First-principles data

| formula | space group | system | method | work function [eV] |
|---|---|---|---|---|
| Na2PdSe2 | Cmc21 | (100) surface, 5.5 Å film | LDA | 4.27 |
| tetragonal CoNbGe2 (100) surface | No. 129 | 3.7 Å thick film | LDA | 4.58 |
| rhombohedral In8GaSn6 (0001) surface | No. 148 | 12.7 Å thick film | PBEsol | 3.99 |
| MgY2S3 | - | (100) slab, approximately 8 Å thick, {110} in cubic notation | r²SCAN | 2.90 |
| ScHf5C6 | - | (010) slab, ~10 Å thick ({110} of the parent cubic lattice), outermost Hf replaced by Ti | HSE06 | 4.28 |
| Ti2WCu | P4/mmm | (110) surface, 6.7 Å film | HSE06 | 4.48 |
| tetragonal IrRh2Zn (100) surface | No. 139 | 7.6 Å thick film | PBEsol | 5.12 |
| CaMgNi2In4 | Amm2 | (010) surface, 4.2 Å film | PBEsol | 3.49 |